First-principles data

compound; symmetry; case; theory; remark; intrinsic resistivity at 300 K [uOhm cm]
Y3ZnIn2Al3; P-62m; -; GGA-PBEsol; -; 32.9
Y2AgCu3; P4mm; -; GGA-PBEsol; -; 17.7
divanadium hydride; C222; on the lattice of Ta2H; r²SCAN; -; 85.7
Ti3In; I4/mmm; -; r²SCAN; -; 37.5
AgZr6Sn; P-6m2; -; GGA-PBEsol; doubtful; 147.6
Mo2RhPt; Pmmm; -; GGA-PBEsol; -; 16.4
TaNbMo; Imma; -; r²SCAN; -; 16.9
LiPdP; F-43m; -; GGA-PBEsol; -; 15.0